Compound  Symmetry  Theory  Shear modulus [GPa]  Young's modulus [GPa]
Pd8Ga2Te  C2/m  DFT-r2SCAN  32  88
Zr$_3$Y$_2$Ge$_4$  P2$_1$/c  r2SCAN+rVV10  71  175
Sn$_2$La  Cmmm  r2SCAN+rVV10  29  74
TaGe32Si31  P-43m  DFT-r2SCAN  49  123
AuSi$_{15}$C$_{16}$  I$\bar{4}$3m  DFT-r2SCAN  180  424
In$_3$Hg$_3$Zr$_2$  P4mm  r2SCAN+rVV10  46  119
U$_3$Ge  Pm$\bar{3}$m  DFT-r2SCAN  73  185
K2SnTe5  I4/mcm  r2SCAN+rVV10  13  33
Nb5AlC2  Immm  DFT-r2SCAN  68  184
Sc$_2$Sr$_2$O$_5$  Ima2  r2SCAN+rVV10  59  152
CdHfO3  Pnma  DFT-r2SCAN  85  223
Ni$_7$P$_4$  P$\bar{6}$m2  DFT-r2SCAN  59  159